At the r2SCAN+rVV10 level, SiMe3(NMe2) adsorbed on fluorinated wurtzite ZnO(10-10), with 11.9 F per nm² (0.75 intact molecules per nm²) (remark: the surface is metastable, as it has a lower form; a bond of the surface opens) shows a deformation energy of the surface of 1.00 eV, a deformation energy of the adsorbate of 0.22 eV, an adsorbate-slab interaction energy, excluding deformation energies of -2.84 eV and a nonlocal correlation contribution to the adsorption energy (dispersion) of -0.41 eV. At the r2SCAN on HSE06 geometries level, the H_i-H_i associate in baddeleyite (zirconium dioxide) (charge +1, spin 1/2, about C1 symmetry, nucleus: O with 4 Zr at 2.15 to 2.27 Å, 3.87 Å from the atom with the most spin) (remark: this charge is never the stable one; in a test radical the isotropic part was over 25% off the all-electron value) shows a ¹⁷O isotropic hyperfine coupling constant of -2.65 MHz and an anisotropic ¹⁷O hyperfine coupling constant b (A∥ = a + 2b) of -2.69 MHz. According to LC-ωPBE-D3(BJ)/SMD//B3LYP-D4, the aqueous cleavage of the Si-Si bond of SiH2(OH)-Si(OH)3 (a cluster model of silicon) by F⁻ (3 further explicit waters, etchant at 1 mol/L, associative path) (remark: this method missed its lab check) has an effective activation Gibbs energy at 25 °C (maximum rise above the lowest preceding minimum, reactants included) of 99.5 kJ/mol and a log10(k_Eyring/s⁻¹) per bond at 25 °C with 1 mol/L etchant of -4.6. According to HSE06-D3(BJ)//r2SCAN+rVV10, the reaction OH* + PhSH → SPh* + H2O (PhSH = benzenethiol) on methylated amorphous SiO2 (a model of SiOCH), with 2.8 Si-CH3 and 1.4 OH per nm² (1.45 nm² cell) (remark: not checked against measurements; one patch of a glass that a learned potential made; the slab may have a lower form) has a reaction energy from the separated reactants to the adsorbed products of 0.00 eV, a reaction energy to the fully separated products, referenced to the separated reactants of 0.35 eV, a ΔE_rxn (separated reactants → separated products, surface annealed) of 0.10 eV and an energy of desorption of the volatile product of 0.34 eV.